DFT results

At the HSE level, a (100)-oriented film of CoPt₂Ni₄ (about 8 Å thick (on the ordered crystal's own axes), with Au for the outermost Pt) shows a magnetic moment of 0.92 μ_B/atom.

At the GGA-PBEsol level, neutral antisite Ti on the Al sublattice in gamma titanium aluminide (32-atom cell) shows a density of states within about 0.4 eV of the Fermi energy of 0.941 states/eV per atom.

At the HSE level, a Bi substitutional on S (site 2 of 3) in Cd₃HgS₃Te (space group Pmm2) (1 in 12) (remark: doubtful) shows a theoretical max. energy gap near EF of 0.391 eV.

At the HISS level, the (001) facet of Rh₄InSn₆ (space group I-42m) (14.5 Å film) shows a vacuum work function of 4.80 eV.

At the HSE level, Lu2GeSiO7 (space group Cm) shows a theoretical max. energy gap near EF of 6.133 eV and a theoretical energy of the lowest unoccupied state relative to the highest occupied state of 6.133 eV.

According to HSE, an As substitutional on Te (site 4 of 4) in NbMo₂ReTe₈ (space group Pmm2) (1 in 32) has a theoretical max. energy gap near EF of 0.657 eV and a theoretical energy of the lowest unoccupied state relative to the highest occupied state of 0.000 eV.

According to r²SCAN, PtAuAg2 (space group Pmm2) has a density of states within about 0.4 eV of the Fermi energy of 0.343 states/eV per atom.

At the r²SCAN level, a neutral vacancy on the O sublattice (6-fold site) in a sheet of H₂Cd₂O₃ (28-atom cell) shows an EA of 1.50 eV.

According to r²SCAN, the (100) facet of ordered In₀.₄Al₀.₆P (space group C2) (4.4 Å film) has a VBM depth below vacuum of 5.01 eV.

According to GGA-PBEsol, a Br substitutional on S in ordered BeS₀.₅Se₀.₅ (space group I-42d) (1 in 8) has a substitutional energy of 2.56 eV.

At the GGA-PBEsol level, a Hg substitutional on Al in ZrAgAl (space group P6₃/mmc) (1 in 12) shows a substitutional energy of 0.35 eV.

At the r²SCAN level, a Se substitutional on S in ordered CdS₀.₂Te₀.₈ (space group I-4m2) (1 in 5) shows a unit-cell parameter a of 4.560 Å, a cell length c of 31.96 Å, a mean dopant-site bond length (CN = 4) of 2.708 Å and an atomic volume change ΔΩ/Ω0 of 0.525 %.

At the GGA-PBEsol level, the (10-10) surface of MgCuP (space group P-62m) (10.9 Å film) shows a surface energy γ of 1.17 J/m2.

According to MACE-MPA-0 (machine-learned potential), Sc₂RuSn (space group P4/mmm) has a single-crystal elastic constant C44 of 42.11 GPa, a Poisson's ratio (Hill) of 0.293, a longitudinal wave speed cL in a polycrystal of 4.405 km/s, a transverse sound velocity vt of the polycrystalline aggregate of 2.383 km/s and a θD^el of 292.9 K.

According to r²SCAN, Zn substituting for Al (4-fold site) in La2Pt4Al3Sn (space group P-4m2) (6.67% Zn) has a unit-cell parameter a of 4.428 Å, a cell length c of 10.34 Å, a mean dopant-site bond length (CN = 4) of 2.728 Å and an atomic volume change ΔΩ/Ω0 of 0.153 %.

At the mTASK level, a neutral vacancy on the Hf sublattice (site 2 of 2) in Hf₄VC₅ (space group I4/mmm) (50-atom cell) shows a density of states within about 0.4 eV of the Fermi energy of 0.253 states/eV per atom.

At the r²SCAN level, Y₆LaSbO₁₂ (space group R-3) shows a formation energy of -3.48 eV atom⁻¹.

At the DD-r2SCANH level, Ba₂VPO₇ (space group Cm) shows a theoretical max. energy gap near EF of 6.940 eV and a theoretical energy of the lowest unoccupied state relative to the highest occupied state of 6.940 eV.

At the PBEsol+SOC level, a Co substitutional on Ga in IGZO (space group R3m) (1 in 4) shows a net spin magnetic moment per cell of 2.006 μ_B, a largest on-site spin moment of 1.665 μ_B and a maximum absolute site-resolved orbital moment m_orb of 0.123 μ_B.

According to r²SCAN, CuInGa₄O₈ (space group F-43m) has a density of states within about 0.4 eV of the Fermi energy of 0.474 states/eV per atom, a spin polarization ratio near the Fermi energy of -13.74 % and a largest on-site spin moment of 0.074 μ_B.

According to r²SCAN, CsRb₃OBr₂ (space group Immm) (remark: doubtful) has a mh* (harmonic average over directions) of 0.942 m_0.

According to LDA, an Y substitutional on La (12-fold site) in La₂Zn₂Al₃ (space group Cmcm) (12.5% Y) has a density of states within about 0.4 eV of the Fermi energy of 0.589 states/eV per atom.

At the vdW-DF3-opt1 level, ordered Sc₂Se₀.₅Te₂.₅ (space group C2/m) shows a density of states within about 0.4 eV of the Fermi energy of 0.240 states/eV per atom.

According to v2-sregTM, BeSnSb₂ (space group I-42d) has a theoretical VBM–CBM gap of 0.23 eV.

At the HSE level, the (110) facet of Sc₅ZrRh₄ (space group P4/mmm) (4.5 Å film) shows a density of states within about 0.2 eV of the Fermi energy of 0.401 states/eV per atom.

At the GGA-PBEsol level, a Cd substitutional on Si in Mn5Si3-type Y₅Si₃ (16.7% Cd) shows a density of states within about 0.4 eV of the Fermi energy of 0.830 states/eV per atom.

According to r²SCAN, neutral antisite Ti on the Zr sublattice in Zr₂Ti₃Al (space group P-62c) (36-atom cell) has a density of states within about 0.4 eV of the Fermi energy of 1.112 states/eV per atom.

At the LDA level, a nanosheet of Mo₄TeSe₂S₅ (remark: doubtful: it includes the strain energy of another functional's geometry) shows a mixing energy relative to isostructural Mo₂SeS₃ and Mo₂Te₃Se sheets of -2.207 meV/atom.

According to HSE, the (11-20) surface of Sn4GeTe5 (space group R-3m) (6.6 Å film) (remark: doubtful: the cells may differ in a second way, such as a distortion that only some of them made, so their differences needn't come from the stated change) has a VBM depth below vacuum of 4.60 eV.

At the HSEsol level, the (11-20) surface of ScInAl2N4 (space group P3m1) (6.6 Å film) shows a theoretical lowest direct bandgap of 2.641 eV.

At the GGA-PBEsol level, the (100) surface of MgCuZn2Se4 (space group I-42m) (11.2 Å film) shows a VBM depth below vacuum of 5.14 eV.

According to SevenNet-l3i5+D3(BJ) (machine-learned potential), Sb2Se5 (space group C2/m) has a polycrystalline shear modulus in the Voigt-Reuss-Hill approximation of 9.60 GPa, an E_VRH of 23.64 GPa and a Poisson's ratio (Hill) of 0.231.